the reaction HCOOH* → CHOH* + O* on Ru(10-15) precovered with 8.9 O per nm², 1.35 nm² cell / harmonic transition-state theory on rev-vdW-DF2 (remark: this method missed its lab check on clean surfaces' barriers; the layer rearranges into a higher form than its reference, and a lower one may exist; the barrier may be too high, as the path starts above the reactants' lowest state; the search may have missed a lower arrangement of the layer) / log10 kb (s⁻¹ per site, unit coverages) at 300 °C 6.3